{"formula": "SnSi5Ge6", "sg": "Pmm2", "case": "ε_[100] = -1%, uniaxial", "xc": "DFT (PBEsol)", "energy relative to the unstrained cell [meV/atom]": 0.983, "uniaxial stress, positive in tension [GPa]": -1.354}
{"formula": "Zr3Nb2O10", "sg": "C2/m", "case": "ε_[100] = -1.6%, uniaxial", "xc": "DFT (PBEsol)", "energy relative to the unstrained cell [meV/atom]": 1.413, "uniaxial stress, positive in tension [GPa]": -2.867}